ordered Ta1.5Nb0.5CAs (P3m1, #156) was studied in r²SCAN, where its abs. cross section per particle volume (small sphere in water, 400–700 nm) equals 14 μm²/μm³ and its abs. cross section per particle volume (small sphere in water, 700–1350 nm) equals 4.8 μm²/μm³.